r2SCAN+rVV10 run on Ag4In2Mg13PbTe20 (#82) finished: signed distance to the hull of all other phases (positive above) = 42 meV per atom, E_coh = 3.09 eV atom⁻¹
r2SCAN run on Be4N4Th (#65) finished: signed distance to the hull of all other phases (positive above) = 47 meV per atom
r2SCAN+rVV10 run on O3TeZr2 (#54) finished: signed distance to the hull of all other phases (positive above) = 33 meV per atom
r2SCAN+U run on La10O21Zn6 (#42) finished: signed distance to the hull of all other phases (positive above) = 80 meV per atom
r2SCAN+rVV10 run on Bi6Mo2O15 (P1) finished: signed distance to the hull of all other phases (positive above) = 66 meV per atom
r2SCAN run on Pt2RhSi (Cmcm) (remark: with spin-orbit coupling) finished: signed distance to the hull of all other phases (positive above) = 53 meV per atom
r2SCAN run on C18CsMo3O6Ti18 (#189) finished: signed distance to the hull of all other phases (positive above) = 21 meV per atom, DOS at the Fermi level = 0.20 per eV per atom
r2SCAN+rVV10 run on Cr22O72ReV (#6) finished: signed distance to the hull of all other phases (positive above) = 56 meV per atom
r2SCAN run on B2Hg2Ir4Pr (#162) finished: signed distance to the hull of all other phases (positive above) = 38 meV per atom, DOS at the Fermi level = 0.38 per eV per atom
r2SCAN run on Cu2Pb13Pd11Zr13 (#146) finished: signed distance to the hull of all other phases (positive above) = 25 meV per atom, DOS at the Fermi level = 0.20 per eV per atom
r2SCAN run on Al12O17 (Cm) finished: signed distance to the hull of all other phases (positive above) = 115 meV per atom
r2SCAN run on B4Hf2N4Zr5 (#166) finished: signed distance to the hull of all other phases (positive above) = 73 meV per atom, E_coh = 7.10 eV atom⁻¹, DOS at the Fermi level = 0.41 per eV per atom
r2SCAN run on La8N16SrZr7 (#2) finished: signed distance to the hull of all other phases (positive above) = 35 meV per atom, DOS at the Fermi level = 0.25 per eV per atom
r2SCAN run on titanium(IV) oxide (#61) finished: signed distance to the hull of all other phases (positive above) = 49 meV per atom
r2SCAN run on F9K8O6Ta2Tl3 (#107) finished: signed distance to the hull of all other phases (positive above) = 27 meV per atom
r2SCAN+U+rVV10 run on AsGeNi2O7Tl (#148) finished: signed distance to the hull of all other phases (positive above) = 21 meV per atom
r2SCAN+rVV10 run on Ac5F3Sb4 (#2) finished: signed distance to the hull of all other phases (positive above) = 67 meV per atom
r2SCAN+rVV10 run on S3TlYZn (#63) (remark: with spin-orbit coupling) finished: signed distance to the hull of all other phases (positive above) = 52 meV per atom
r2SCAN run on Mg2HfTi2CN4 (R3m) finished: signed distance to the hull of all other phases (positive above) = 76 meV per atom, DOS at the Fermi level = 0.05 per eV per atom
r2SCAN+U run on NiAl2GeO6 (R3) finished: signed distance to the hull of all other phases (positive above) = 38 meV per atom
r2SCAN run on As2Mg7Te14Zn10 (#42) finished: signed distance to the hull of all other phases (positive above) = 37 meV per atom
r2SCAN+U+rVV10 run on W5Re2O22 (C2) finished: signed distance to the hull of all other phases (positive above) = 30 meV per atom
r2SCAN+U run on Ca4Fe14O25 (R32) finished: signed distance to the hull of all other phases (positive above) = 18 meV per atom
r2SCAN run on CaMg15Ge16AsN31 (P1) finished: signed distance to the hull of all other phases (positive above) = 65 meV per atom
r2SCAN+rVV10 run on CuHgZnAlTe4 (I-4) finished: signed distance to the hull of all other phases (positive above) = 3 meV per atom
r2SCAN+rVV10 run on GeSi14C15 (Cm) finished: signed distance to the hull of all other phases (positive above) = 26 meV per atom, E_coh = 6.51 eV atom⁻¹
r2SCAN run on Ac2Si2S7 (P-1) finished: signed distance to the hull of all other phases (positive above) = -1 meV per atom
r2SCAN+rVV10 run on BiLi7S2 (#62) finished: signed distance to the hull of all other phases (positive above) = 19 meV per atom
r2SCAN run on LiCaYMg3N4 (Pc) finished: signed distance to the hull of all other phases (positive above) = 32 meV per atom
r2SCAN run on TlCu6Pd25S14 (Cm) finished: signed distance to the hull of all other phases (positive above) = 34 meV per atom, DOS at the Fermi level = 0.34 per eV per atom
r2SCAN run on TaMo7Ge4Si12 (P4/mmm) finished: signed distance to the hull of all other phases (positive above) = 49 meV per atom, E_coh = 5.31 eV atom⁻¹, DOS at the Fermi level = 0.12 per eV per atom
r2SCAN+rVV10 run on Li5Ni8Cu3Bi8 (R-3m) (remark: with spin-orbit coupling) finished: signed distance to the hull of all other phases (positive above) = 133 meV per atom